Simulation summary

## baddeleyite (zirconium oxide), defect pair of a hydrogen interstitial defect and a hydrogen interstitial defect, charge +1, spin 1/2, about C1 symmetry, nucleus: Zr with 7 O at 2.13 to 2.25 Å and 1 H at 2.39 Å, with the most spin
hybrid DFT (HSE06) results
remark: not checked against measurements; this charge is never the stable one
quadrupole coupling eQVzz/h of ⁹¹Zr: -14.8 MHz
field-gradient asymmetry η: 0.70

## HfZrO4 (Pc), Al on Hf's site, polar orthorhombic phase, Hf and Zr in alternate (001) planes, charge 0, spin 1/2, about C1 symmetry, nucleus: Zr with 7 O at 2.01 to 2.40 Å, 2.4 Å from the atom with the most spin
PBEsol on HSE06 geometries results
remark: a lower, rearranged state exists
quadrupole coupling eQVzz/h of ⁹¹Zr: -46.1 MHz
net spin on the atom (in its Voronoi cell): -0.006 electrons